| Crystal | Symmetry | Case | measured | Functional | Remark | Calculated band gap Eg [eV] |
|---|---|---|---|---|---|---|
| Ba2SbBr | R-3m | - | - | PBEsol+D3(BJ) | - | 0.98 |
| Sb2Se2Te | R-3m | +2% uniaxial strain along [11-20], other dimensions held | - | HSE06+D3 | - | 0.80 |
| Pb2Sc2O5 | P4/mmm | on the lattice of Ba2Sc2O5 | - | mBEEF | - | 1.26 |
| BiLaRb2S4 | P2/m | at 2 GPa | - | optB86b-vdW | - | 2.02 |
| Zn4AuAgPt6 | I4/mmm | - | - | hybrid DFT (HSE06) | - | 0.00 |
| RhV4Nb | F-43m | - | - | hybrid DFT (HSE06) | - | 0.00 |
| HfScNO2 | I212121 | +1% biaxial strain in the (001) plane | - | sX-LDA | - | 3.14 |
| Hf4BO3 | Pm-3m | - | - | hybrid DFT (HSE06) | - | 0.00 |
| CaGe2O5 | P-1 | - | - | hybrid DFT (HSE06) | - | 4.58 |
| Pb4S3Te | Amm2 | - | - | DFT (LDA) | doubtful | 0.00 |
| FeIr6Cu | P4/mmm | - | - | DFT (LDA) | - | 0.00 |
| FeSi2 | Fm-3m | - | FeSi2 (β, Cmce): band gap = 0.86 eV (quasidirect) | MS-B86bl | - | 0.00 |
| RhCaO6Br | P312 | -1.2% biaxial strain in the (0001) plane | - | B1WC | - | 2.49 |
| C4H4S2 | P21 | - | - | mTASK | - | 2.67 |
| Rh2CuTe4 | Fd-3m | - | - | DFT-PBEsol | - | 0.00 |
| AlNiIrMn | Pmmm | - | - | MS-B86bl | doubtful: it relaxed to a cell whose proportions differ from the given one's by over 8% | 0.00 |